{"formula": "HfZr4Se10", "sg": "P-3m1", "xc": "DFT-PBEsol", "remark": "doubtful: it includes the strain energy of another functional's geometry", "energy of formation [eV per atom]": -1.34}